At the VASP (HSE06 single points, Freysoldt) level, threefold-coordinated oxygen vacancy adjacent to La in polar HfO$_2$ at Δμ(O) = −4 eV (remark: Fermi level 2 eV below the conduction edge) shows a formation energy (E$_{form}$) of 2.28 eV.